Simulation summary

| Compound | Space group | Case | Functional | Mixing energy [meV per atom] | Regular-solution coefficient of the mixing energy [eV per shared site] | ρ [g cm⁻³] | Excess volume relative to Vegard's law [%] |
|---|---|---|---|---|---|---|---|
| AgIn₀.₂₃₃Sc₀.₇₆₇O₂ | R-3m, No. 166 | disordered solid solution | r²SCAN | 10.9 | 0.244 | 5.95 | 0.1 |